DFT-r2SCAN run on (105) ThTc2Si2 surface [I4/mmm, no. 139] finished: E_surf = 1.72 J/m²
DFT-r2SCAN run on (110) MgAl2SiN4 surface [Pmn2_1, no. 31] finished: E_surf = 2.14 J/m²
DFT-r2SCAN run on (114) FeAl4Si surface [I4/mcm, no. 140], treated as non-magnetic finished: E_surf = 1.52 J/m²
DFT-r2SCAN run on (101) Ba3InSe4Cl surface [I4/mcm, no. 140] finished: E_surf = 0.42 J/m²
r2SCAN+rVV10 run on (111) Cu3GaTe4 surface [I-42m, no. 121] finished: E_surf = 0.59 J/m²
r2SCAN+rVV10 run on (023) niobium(IV) bromide surface [C2/m, no. 12] finished: E_surf = 0.25 J/m²
DFT-r2SCAN run on (112) W2NiB2 surface [Immm, no. 71], treated as non-magnetic finished: E_surf = 3.16 J/m²
DFT-r2SCAN run on (001) Ag8GeS6 surface [Pna2_1, no. 33] finished: E_surf = 0.41 J/m²